compound & method & remark & result \\
\hline
amorphous Ge26Si25Ag12Se37 & r2SCAN with HSE06's shift & a learned potential made the glass; this method failed a lab check: Tauc gap, between like materials & computed band gap energy by the Tauc method 0.421 eV \\
amorphous Ti51La30Ba12Zr7 oxide & r2SCAN with HSE06's shift & a learned potential made the glass & computed band gap energy by the Tauc method 4.510 eV; refractive index (633 nm) 2.129 \\